Compound & Case & Method & Remark & Result \\
\hline
indium at the coincidence-lattice interface of molybdenum (110) with the nitrogen-terminated (111) face of TiN & substituting on the most open Mo site, one solute atom per 0.98 nm², matched at 14:13 surface cells, rotated by 0.8°, TiN strained by 0.2% and -2.7% & r2SCAN & not checked against measurements; an idealized interface, with no sites tried inside the TiN & segregation energy relative to a substitutional site in bulk Mo (negative = favorable segregation) -0.35 eV \\
bare anatase TiO2(101) & reaction SiCl4 → SiCl3* + Cl* (dissociative adsorption), 1.16 nm² cell & r²SCAN+rVV10 & charges from the smooth valence density & Bader atomic charge on the reacting Ti centre at the saddle point 2.29 e; Bader atomic charge on the reacting O centre at the saddle point -1.13 e; Bader atomic charge on the reacting Si centre at the saddle point 2.89 e; Bader atomic charge on the reacting Cl centre at the saddle point -0.71 e \\